| Compound | Space group | Case | Theory | Remark | Result |
|---|---|---|---|---|---|
| magnesium oxide | Fm-3m, no. 225 | F_O-Ga_Mg associate, charge +1, spin 1/2, about C4v symmetry | DD-PBE0 on HSE06 geometries | this charge is never the stable one | spin population summed over all F atoms 0.10 electrons; spin population summed over all Ga atoms 0.42 electrons; spin population summed over all Mg atoms 0.07 electrons; spin population summed over all O atoms 0.41 electrons |
| the aqueous equilibrium [WO2(C2H3O2)(OH)2(H2O)]⁻ + C2H4O2 ⇌ [WO2(C2H3O2)2(OH)(H2O)]⁻ + H2O | - | ligand, in any protonation state: acetate | ωB97M-V/C-PCM//B3LYP-D4 with no outer waters | not checked against measurements, and ωB97M-V/SMD's mean absolute error on binding constants is 9.3 log units | log_10 K (25 °C) -1.7 |